Calculations on a parallel bilayer of BN sliding from Ab Bc to Ab Ca stacking (at -2% biaxial strain, sites lettered from the bottom, anions in capitals) with optB86b-vdW (remark: not checked against measurements) yield a lattice constant (fixed at the lone layer's with this strain) of 2.460 Å, a change in the electrostatic potential step (vacuum above minus below) of -252.1 mV, a switchable 2D polarization (half the magnitude of the change in the vertical dipole per area) of 1.116 pC/m, a 2D elastic constant C11 of one layer of 328.0 N/m and a 2D elastic constant C12 of one layer of 90.1 N/m.